## tetragonal AlRu5Ti4 [P4/mmm, #123]
PET-OMat-S (machine-learned potential) results
bulk modulus: 203 GPa

## orthorhombic InS [Pnnm, #58], -3% uniaxial strain parallel to [100]
r²SCAN results
calculated band gap: 1.61 eV
experiment: unstrained InS (β, orthorhombic, Pnnm): band gap = 2.07 eV (indirect)